Simulation summary

At the r2SCAN+rVV10 level, the reaction [C6H6N]* + Ru(cymene)(chd) → [C6H6N]Ru(cymene)* + chd (Ru(cymene)(chd) = (1,3-cyclohexadiene)(p-cymene)ruthenium) at a full inhibitor layer of aniline (bound by aniline → C6H6N* + ½ H2; 4.5 per nm²), less one molecule per cell, on bare TiN(100) (1.78 nm² cell) (remark: not checked against measurements; a spectator ligand has slipped on or left its metal; an unconfirmed saddle; its electronic state is in doubt) shows a barrier height measured from the adsorbed state of 2.67 eV.
According to RPBE//r2SCAN+rVV10, the reaction Ru(EtCp)(NC4H4) → C11H12NRu* + H* (by C-H scission; Ru(EtCp)(NC4H4) = (ethylcyclopentadienyl)(pyrrolyl)ruthenium) on clean Pt(111) surface (surface cell area 1.07 nm²) (remark: r2SCAN+rVV10 missed its lab check on barriers; a lower, reacted state exists; its electronic state is in doubt) has a barrier height measured from the adsorbed state of 1.13 eV.
According to ωB97M-V//r2SCAN+rVV10, the reaction O-H* + HfCp(NMe2)3 → O-Hf(NMe2)3* + CpH (HfCp(NMe2)3 = (cyclopentadienyl)tris(dimethylamido)hafnium) on hydroxylated (0001) face of hexagonal La2O3 at an areal OH density of 10.0 nm⁻² (surface cell area 1.20 nm²) (remark: r2SCAN+rVV10 missed its lab check on barriers; a lower path may exist; includes a rearrangement of the surface; other bonds change too; the slab has a lower form; the surface has many forms, and lower ones may exist) has a barrier height measured from the adsorbed state of 0.69 eV.
According to r2SCAN+rVV10, the reaction MoF6 → MoF6* (in which the surface's Si-Ge bond parts) on Si0.5Ge0.5(100), with OH on each dimer's Si and H on its Ge, on alternate sides of the row (1.22 nm² cell) (remark: this method missed its lab check on barriers; a spin crossing wasn't calculated; an electron probably moves on adsorption; its electronic state is in doubt; one random arrangement of the alloy; the path was followed in a higher electronic state) has a barrier height measured from the adsorbed state of 0.60 eV.
At the r2SCAN+rVV10 level, the reaction Ru(acac)2* + H2 → RuH(acac)* + Hacac on amorphous Si3N4 with 4.3 NH2 and 4.3 NH per nm², carrying the product of N-H* + Ru(acac)3 → N-Ru(acac)2* + Hacac (surface cell area 2.33 nm²) (remark: not checked against measurements; a higher saddle may lie on the way; an approximate top, which may be no true saddle; its edge-sharing tetrahedra may be unusually reactive; one patch of a glass that a learned potential made; the slab has a lower form) shows a barrier height measured from the adsorbed state of 1.21 eV and a transition-state energy relative to the separated reactants of 1.11 eV.
At the rev-vdW-DF2//r2SCAN+rVV10 level, the reaction Ru(tmm)(CO)3 → C7H5O3Ru* + H* (by C-H scission; Ru(tmm)(CO)3 = tricarbonyl(trimethylenemethane)ruthenium) at a full inhibitor layer of butylphosphonic acid (bound by BuPO3H2 → PC4H10O3* + ½ H2; 5.7 per nm²), less one molecule per cell, on clean Ru(0001) surface (surface cell area 1.57 nm²) (remark: not checked against measurements; the reference layer relaxed to a lower form; the top may be a constrained point on the way into the layer) shows a barrier height measured from the adsorbed state of 2.27 eV.
According to rev-vdW-DF2//r2SCAN+rVV10, the reaction Hf(NMe2)4 → Hf(NMe2)3* + NMe2* (Hf(NMe2)4 = tetrakis(dimethylamido)hafnium) on clean Ir(111) surface (surface cell area 1.02 nm²) (remark: r2SCAN+rVV10 missed its lab check on barriers; crowded by its periodic images; the saddle may be that of another motion) has a barrier height measured from the adsorbed state of 0.76 eV and a transition-state energy relative to the separated reactants of -2.62 eV.
At the RPBE//r2SCAN+rVV10 level, the reaction C9H13O3Si* + H2O → SiPh(OMe)3 + OH* at a full inhibitor layer of trimethoxy(phenyl)silane (bound by SiPh(OMe)3 → SiC9H13O3* + ½ H2; 1.3 per nm²) on clean W(110) surface (surface cell area 1.48 nm²) (remark: r2SCAN+rVV10 missed its lab check on layers' densities and losses; a higher saddle may lie on the way; crowded by its periodic images; includes a rearrangement of the surface; some of the layer's molecules broke further as it was packed) shows a barrier height measured from the adsorbed state of 1.01 eV.